r²SCAN run on amorphous In-Ga-Zn-O (In:Ga:Zn = 2:1:3), O atom (bonded to 2 In and 2 Zn; 3.39 Å from the defect) at an O vacancy (charge 0; the missing O was bonded to 1 In, 2 Ga and 1 Zn; nearest metals Ga at 1.5 Å, In at 1.9 Å, Zn at 2.0 Å, Ga at 2.4 Å and In at 3.2 Å) (remark: such values missed their lab check; a learned potential made the glass) finished: C_Q(¹⁷O) = -1.85 MHz, EFG tensor asymmetry = 0.04
r2SCAN-D4//ωB97X-D3(BJ) run on gas-phase dissociative ionization e⁻ + AlH(vinyl) → AlH + C2H3⁺ + 2 e⁻ (remark: not checked against measurements) finished: 0 K thermochemical threshold energy = 11.21 eV
r2SCAN ΔSCF run on 4H-SiC in P63mc, P on C's site, 4H polytype, charge +1, on the C site with 4 Si at 1.89 Å, atom: Si with 3 C at 1.85 Å and 1 P at 2.15 Å, 2.1 Å from the defect (remark: such values missed their lab check; the frozen core may make Si's shifts 10 to 20% too large) finished: Si 2p XPS chemical shift vs. the equivalent site in the defect-free crystal = 0.42 eV, Si 2p core-level binding energy shift relative to the average over Si sites in the perfect crystal = 0.40 eV, initial-state component of the silicon 2p XPS chemical shift, referenced to the same crystallographic site in the defect-free host = 0.48 eV, ΔE_B(Si 2p) due to final-state effects (vs. the same site in the pristine host) = -0.06 eV
r2SCAN ΔSCF on r2SCAN+rVV10 geometries run on Ru(0001), with a full layer of H in fcc hollows, O atom (bonded to N) of intact adsorbed NO, coverage 0.99 per nm² (remark: not checked against measurements; a bond of the surface opens) finished: XPS chemical shift of O 1s vs. O bonded to 2 H in H2O(g) (adsorbate-free surface work function added) = -4.45 eV, initial-state (IS) shift of the O 1s core-electron binding energy from that of O attached to 2 H in gaseous H2O, corrected by adding the adsorbate-free surface's work function = 1.62 eV, screening contribution ΔE_scr to the O 1s XPS shift from O with 2 H nearest neighbours in H2O vapour, after adding the surface's pre-adsorption work function = -6.07 eV
rev-vdW-DF2 run on H-terminated Si(110) (apart from the reaction site), band of the Si-H stretch of SiH bonded to three Si (3 modes per cell) at the reacting site after the step PH3(g) → PH2* + H* (at two bonded surface atoms (bare Si and bare Si)), computational cell 1.3 nm² in area (remark: the product may have lower forms) finished: mean bond length ⟨r⟩ of the stretching bonds = 1.506 angstrom
ωB97X-D3(BJ) run on gaseous IrMeF, name: fluoro(methyl)iridium (remark: a ground state's spin is unsure) finished: Ir–C separation = 1.897 angstrom, Ir–F separation = 1.883 angstrom, θ(C–Ir–F) = 140 °
RPBE//rev-vdW-DF2 run on surface reaction NH2NH_ads → NH2N_ads + H_ads on single-crystal Mo(111) finished: forward barrier E_a,fwd, referenced to the adsorbed reactant = 1.25 eV
HSE06 + Boltzmann transport with a constant relaxation time run on Ca3Rh8B6 in Fmmm, r2SCAN structure, axes a < b < c (remark: the same calculation in r2SCAN missed its lab check on Hall coefficients for a constant mean free path) finished: weak-field ordinary Hall coefficient at 295 K with the magnetic field along the a axis = 5.33 ×10⁻¹⁰ m³/C, weak-field ordinary Hall coefficient at 295 K with the magnetic field along the b axis = 1.12 ×10⁻¹⁰ m³/C, initial slope dρ_H/dB of the ordinary Hall resistivity at 295 K for B ∥ c (negative if electron-like) = 3.58 ×10⁻¹⁰ m³/C, orientationally averaged weak-field ordinary Hall coefficient at 295 K = 3.34 ×10⁻¹⁰ m³/C